{"compound": "α-cristobalite SiO2(101) terminated by 4.9 non-geminal single silanol groups per nm²", "system": "reaction O-H* + SiH2(NEt2)2 → O-SiH2(NEt2)* + HNEt2 (first ligand exchange), 1.63 nm² surface cell", "method": "rev-vdW-DF2//r2SCAN+rVV10", "remark": "r2SCAN+rVV10 missed its lab check on barriers", "E_a from the adsorbed state [eV]": 0.30, "relative energy of the transition state (zero = separated reactants) [eV]": -0.66, "reverse activation energy from the adsorbed products [eV]": 0.60, "overall energy barrier including desorption (largest rise from any state to a later one) [eV]": 0.36}
{"compound": "2×1 reconstruction of the clean Si(001) surface", "system": "reaction PH2C(CH3)3(g) → PHC(CH3)3* + H* (dissociative adsorption) at neighbouring atoms of two dimers in one row (bare Si and bare Si), 2.36 nm² surface cell", "method": "r2SCAN+rVV10", "remark": "this method missed its lab check on barriers; the path was followed in a higher electronic state", "E_a from the adsorbed state [eV]": 0.54, "relative energy of the transition state (zero = separated reactants) [eV]": -1.28, "reverse activation energy [eV]": 1.06}